DFT results

Q: What does CCSD(T)//ωB97X-D3(BJ) give for the dissociation of an isolated CF$_{3}$CH$_{2}$I molecule into CH$_{2}$ICF$_{2}$ and F⁻ upon capture of a free electron (parent molecule: 1,1,1-trifluoro-2-iodoethane) (remark: not checked against measurements)?
A: The thermochemical threshold at 0 K is 1.88 eV.

Task: estimate the ωB97M-V//ωB97X-D3(BJ) result for the gas-phase dissociative ionization e⁻ + SiCl3(OMe) → SiCl3⁺ + OCH3 + 2 e⁻ (remark: not checked against measurements).
Answer: thermochemical threshold at 0 K 12.78 eV

Q: What does CCSD(T)//ωB97X-D3(BJ) give for the gas-phase dissociative ionization e⁻ + GaFBr → GaBr + F⁺ + 2 e⁻ (remark: not checked against measurements)?
A: The thermochemical threshold at 0 K is 20.46 eV.

Q: What does r2SCAN-D4//ωB97X-D3(BJ) give for the gas-phase dissociative ionization e⁻ + SnMe2(OH)2 → SnMe(OH)2 + CH3⁺ + 2 e⁻ (remark: not checked against measurements)?
A: The thermochemical threshold at 0 K is 12.72 eV.

Task: estimate the B2GP-PLYP-D3(BJ)//ωB97X-D3(BJ) result for the gas-phase dissociative ionization e⁻ + iBu → Me2C=CH2⁺ + H + 2 e⁻ (parent molecule: isobutyl radical) (remark: not checked against measurements).
Answer: thermochemical threshold at 0 K 10.21 eV

Task: estimate the PBE0-D3(BJ)//ωB97X-D3(BJ) result for the gas-phase dissociative electron attachment e⁻ + InCl3(OMe2) → InCl3⁻ + Me2O (remark: not checked against measurements).
Answer: thermochemical threshold at 0 K -1.48 eV

Task: estimate the PBE0-D3(BJ)//ωB97X-D3(BJ) result for the gas-phase dissociative ionization e⁻ + HfCp2Br2 → HfCpBr2 + Cp⁺ + 2 e⁻ (remark: not checked against measurements).
Answer: thermochemical threshold at 0 K 12.14 eV

Task: estimate the ωB97M-V//ωB97X-D3(BJ) result for the gas-phase dissociative electron attachment e⁻ + HSCH2CH2SH → HSCH2CH2S⁻ + H (parent molecule: 1,2-ethanedithiol) (remark: not checked against measurements).
Answer: thermochemical threshold at 0 K 1.39 eV